compound	system	method	remark	¹⁷⁷Hf isotropic hyperfine parameter a_iso [MHz]	¹⁷⁷Hf anisotropic hyperfine parameter b (A∥ = a + 2b) [MHz]
ferroelectric orthorhombic hafnium oxide	C incorporated on the O sublattice complexed with F incorporated on the O sublattice, charge 0, spin 1/2, on the O site with 3 Hf at a mean 2.10 Å and the O site with 4 Hf at a mean 2.18 Å, about C1 symmetry, nucleus: Hf with 6 O at 2.07 to 2.30 Å and 1 C at 2.23 Å, 2.23 Å from the atom with the most spin	PBEsol on HSE06 geometries	this charge is never the stable one; the electron may be partly the host's own; the isotropic part lacks core polarization	69.1	12.3